First-principles data

MS2 predicts that a (110)-oriented surface of CsLi2Cl3 in Cmcm (d_slab = 7.3 Å) has a CBM depth below vacuum of 1.10 eV.
PBEsol predicts that the (11-20) surface of Mg4SSe3 in P-6m2 (4.5 Å film) has a CBM depth below vacuum of 3.29 eV.
HSE06@PBE gives an ultrathin sheet of BiAsSeTe2 in R3m (number of layers: 1) (remark: doubtful) a CBM depth below vacuum of 4.20 eV.
rev-vdW-DF2 gives an ultrathin sheet of ordered Hf0.5Zr0.5S2 in C2/m (3L) a CBM depth below vacuum of 5.46 eV.
r2SCAN predicts that the (110) surface of zinc-blende AlAs in F-43m (8.1 Å film) has a CBM depth below vacuum of 4.12 eV. When AlAs (F-43m) is measured, the electron affinity is 3.5 eV (300 K).
HSE06@PBE gives an ultrathin sheet of SnPtS2Se2 in Pm (number of layers: 1) (remark: doubtful) a CBM depth below vacuum of 4.35 eV.
PBE predicts that the (100) surface of BaLi2GeS4 in I-42m (10.0 Å film) has a CBM depth below vacuum of 3.86 eV.
r2SCAN predicts that an ultrathin sheet of ordered WS0.5Se1.5 in Pmc21 (number of layers: 1) (remark: doubtful) has a CBM depth below vacuum of 3.87 eV.
HSE06 gives an ultrathin sheet of ordered HfS1.5Se0.5 a CBM depth below vacuum of 4.88 eV.
PBE predicts that a (010)-oriented surface of ordered In0.75Al0.25P in Cm (d_slab = 8.3 Å) has a CBM depth below vacuum of 3.92 eV.
HSE03 predicts that the (11-20) surface of CdHgSSe in R3m (4.2 Å film) has a CBM depth below vacuum of 3.81 eV.
PBE+D3 predicts that the (100) surface of In2GaP3 in I-4m2 (4.1 Å film) has a CBM depth below vacuum of 3.70 eV.
LDA gives the (010) surface of Cd2HgSTe2 in Imm2 (4.5 Å film) a CBM depth below vacuum of 3.86 eV.
HSE06@PBE predicts that a (11-20)-oriented surface of alpha-LiGaO2 (d_slab = 4.3 Å) has a CBM depth below vacuum of 3.02 eV.
PBEsol gives a (0001)-oriented surface of ScAl2N3 in P-3m1 (d_slab = 12.7 Å) a CBM depth below vacuum of 1.44 eV.
PW91 gives a (001)-oriented surface of SiS2 in Pa-3 (d_slab = 11.4 Å) (remark: doubtful: the cells may differ in a second way, such as a distortion that only some of them made, so their differences needn't come from the stated change) a CBM depth below vacuum of 3.58 eV.
LDA predicts that a (010)-oriented surface of Mg2ZnO3 in Immm (d_slab = 6.3 Å) has a CBM depth below vacuum of 2.98 eV.
revTPSS gives the (001) surface of galena (PbS) in Fm-3m (9.0 Å film) a CBM depth below vacuum of 3.41 eV. Experiment gives PbS (Fm-3m) an electron affinity of 4.6 eV (300 K).
LDA predicts that a (100)-oriented surface of CdZn2S2Se in I-4m2 (d_slab = 7.9 Å) has a CBM depth below vacuum of 4.19 eV.
PBE predicts that a (010)-oriented surface of LiSbSe2 in Cm (d_slab = 5.6 Å) has a CBM depth below vacuum of 4.57 eV.
PBEsol gives a (111)-oriented surface of vacancy-ordered double perovskite Cs2SnCl6 (d_slab = 17.9 Å) a CBM depth below vacuum of 4.14 eV.
rev-vdW-DF2 gives an ultrathin sheet of ordered Hf0.25Zr0.75Se2 in P-3m1 (number of layers: 1) a CBM depth below vacuum of 5.35 eV.
PBEsol gives the (100) surface of orthorhombic ZnGeN2 in Pna21 (13.6 Å film) a CBM depth below vacuum of 4.42 eV.
r2SCAN gives a (11-20)-oriented surface of ordered In0.6Ga0.2Al0.2Sb in R3m (d_slab = 4.5 Å) a CBM depth below vacuum of 3.71 eV.
PBE gives a (100)-oriented surface of TiSiO4 in Pmn21 (d_slab = 8.5 Å) a CBM depth below vacuum of 4.06 eV.
PBEsol predicts that a (11-20)-oriented surface of PbSiC2 in R3m (d_slab = 6.8 Å) has a CBM depth below vacuum of 3.60 eV.
HSE06 gives a (110)-oriented surface of B1 NaI (d_slab = 11.3 Å) a CBM depth below vacuum of 2.07 eV. When NaI (Fm-3m) is measured, the electron affinity is 1.5 eV.
HSE06@PBE predicts that a sheet of Sn2SSe3 in Pm (2 layers) (remark: doubtful) has a CBM depth below vacuum of 5.04 eV.
PBE predicts that a (11-20)-oriented surface of ordered PbS0.5Se0.5 in R-3m (d_slab = 4.3 Å) has a CBM depth below vacuum of 3.14 eV.
r2SCAN predicts that a (100)-oriented surface of Li2CaSiO4 in I-42m (d_slab = 5.0 Å) has a CBM depth below vacuum of 2.82 eV.
PBE+D3(BJ) gives an ultrathin sheet of SbOBr in P4/nmm (number of layers: 1) a CBM depth below vacuum of 4.94 eV.
PBE predicts that a (010)-oriented surface of Ca4PAsI2 in C2/m (d_slab = 8.7 Å) has a CBM depth below vacuum of 2.49 eV.